Calculated properties

Si(100)-(2×1), with one H on each dimer atom, reaction Si-H* + HfCp(NMe2)3 → Si-NMe2* + HfH(C5H5)(NMe2)2 (ligand's swap with surface hydrogen), 1.18 nm² cell | HSE06-D3(BJ)//r²SCAN+rVV10 (remark: not checked against measurements) | adsorption energy before reaction (negative if bound) -0.81 eV | reaction energy (from the separated reactants to the separated products) 0.26 eV | reaction energy (from the separated reactants to the adsorbed products, before desorption) -0.47 eV | desorption energy of the gaseous product 0.73 eV